Pb4SrTe5 (space group No. 166) by PBEsol => electron band mass 0.16 m₀
Ta8Nb3 (space group C2/m), at 3 GPa by PBEsol => atomic volume 17.4 Å³/atom